Simulation summary

At the RPBE//r²SCAN+rVV10 level, the reaction Al(THF)* + 3 F* → AlF3(THF)(g) at the added Al atom (originally bonded to 5 F) on α-AlF₃(011̄2) decorated with a single added AlF₃ unit (1.92 nm² cell) (remark: not checked against measurements; a state may be metastable) shows an E_des(etch product) of 0.85 eV. According to ωB97M-V//r²SCAN+rVV10, the reaction Zn(dmae)2* → Zn vacancy + Zn(dmae)2(g) (dmae = 2-dimethylaminoethoxide) at a top Zn atom (originally bonded to 5 F) on ZnF₂ (110) (1.65 nm² cell) (remark: not checked against measurements; a state may be metastable) has an E_des(etch product) of 5.39 eV. At the r²SCAN+rVV10 level, the reaction Zr(NMe2)* + 3 F* → Zr vacancy + ZrF3(NMe2)(g) at a top Zr atom (originally bonded to 6 F) on amorphous ZrF₄ (1.39 nm² cell) (remark: not checked against measurements; one site of one small amorphous model) shows an E_des(etch product) of 3.36 eV. At the RPBE//r²SCAN+rVV10 level, the reaction Ga(C2H5)2* + F* → Ga vacancy + GaF(C2H5)2(g) at a top Ga atom (originally bonded to 5 F) on amorphous GaF₃ (1.39 nm² cell) (remark: not checked against measurements; a state may be metastable; one site of one small amorphous model) shows an E_des(etch product) of 1.15 eV.